{"compound": "Heusler Co2MnGa", "system": "uniaxial strain ε = +0.8% along [110]", "method": "HSE06", "remark": "doubtful", "E_strained − E_unstrained [meV per atom]": 0.387, "applied uniaxial stress (σ > 0 for tension) [GPa]": 1.393}
{"compound": "SnVAsO6", "space_group": "P312", "method": "r2SCAN", "remark": "not the ground state", "density ρ [g/cm3]": 6.042, "average nearest-neighbor distance [Å]": 1.889, "lattice constant a [Å]": 4.955, "lattice parameter c [Å]": 4.402, "mean Sn-site bond distance (CN = 6) [Å]": 2.097}